compound, space group, system, theory, remark, result
silicon (Si), Fd3̄m, "interstitial Ru at the Frank partial of interstitial type, Burgers vector 1/3⟨111⟩, line along ⟨110⟩, fault plane (111), core structure: 5/7 ring, with every atom fourfold, one defect per 15.4 Å of line", r2SCAN meta-GGA, this method missed its lab check, "defect–dislocation binding energy at EF = EV + 0.16 eV, positive for attraction 1.19 eV; defect–dislocation binding energy at EF = EV + 0.42 eV, positive for attraction 1.19 eV"
α-cristobalite SiO₂(101) with 2.4 OSi(CH3)3 nm⁻² and 2.4 OH nm⁻², -, "reaction O-H* + AlMe3 → O-AlMe2* + CH4 (first ligand exchange), 1.63 nm² cell", r2SCAN+rVV10, charges from the smooth valence density, transition-state Bader charge of the reacting oxygen atom -1.55 e; transition-state Bader charge of the reacting hydrogen atom 0.54 e; transition-state Bader charge of the reacting aluminum atom 2.32 e; transition-state Bader charge of the reacting carbon atom -0.73 e